Calculated properties

Within harmonic transition-state theory on rev-vdW-DF2, the reaction CH3CH2OH* → CH3CH2O* + H* on Mo(110) precovered with 5.3 I per nm² (1.12 nm² cell) (remark: this method missed its lab check on clean surfaces' barriers; the layer rearranges into a higher form than its reference, and a lower one may exist) is found to have a log10 of the forward rate constant in s⁻¹ (200 °C) of 9.5, a log10 of the forward rate constant in s⁻¹ (300 °C) of 10.1, a log10 of the forward rate constant in s⁻¹ (400 °C) of 10.5 and a log10 of the backward rate constant in s⁻¹ (300 °C, per site at unit coverages) of 1.8.